Calculated properties

an O vacancy near the interface of amorphous HfO2 on amorphous InGaZn4O7, 0.9 Å into the amorphous InGaZn4O7 from interface 2, at a site bonded to 1 Hf + 1 In + 2 Zn by DFT-r2SCAN (remark: one site in one model; a nearby site is lower; a lower state of another sort isn't counted; not converged with the cell's size; a lower structure may be missing; the same calculation in HSE06 missed its lab check) => effective U for charge state +1 0.31 eV
peroxide state of self-trapped holes (charge +2) in amorphous In-Ga oxide with cation ratio In:Ga = 2:1, on atoms within a few angstroms of one oxygen site at the valence band top, originally bonded to indium atoms at 2.06, 2.10 and 2.28 Å by DFT-HSE06 (remark: a learned potential made the glass; not checked against measurements, and a related check on crystals missed; a single hole may be bound too weakly; one site in one model) => effective U of the defect -0.48 eV